DFT results

Calculations on a two-dimensional structure of tin(IV) selenide (under an in-plane biaxial strain of +2%) with HSE06@PBE yield a theoretical energy gap of 1.5 eV.
With PET-OMAD-S (machine-learned potential), we obtain for Cu6SbAsS8 [No. 6] (+2.4% equibiaxial strain in (100)) an E_strained − E_unstrained of 9.293 meV atom⁻¹ and a mean in-plane normal stress in the tension-positive convention of 3.342 GPa.
Calculations on PbNbCSn [No. 160] with r²SCAN+rVV10 yield a theoretical energy gap of 0.0 eV.
With PBE+U+D3, we obtain for AgCu3OS [No. 160] an elastic Debye temperature θD of 147.4 K.